First-principles data

bare (110) face of tungsten, inhibitor layer of 3-hexyne (bound by hexyne → C6H9* + ½ H2), in-plane cell area 1.48 nm², areal density of 0.7 molecules/nm² by r²SCAN+rVV10 → mean length of the C-W bonds to the surface 2.25 Å, mean Bader charge of a molecule's largest adsorbed fragment -1.40 e, change in the cell's dipole moment from the uninhibited surface (positive if its positive end points outward) 0.42 e Å